We ran r2SCAN on Pm<sub>8</sub>Al<sub>3</sub>N<sub>6</sub> in P2/m (remark: 4f moments left out) and found that its magnetization M is 0.00 Bohr magnetons per atom.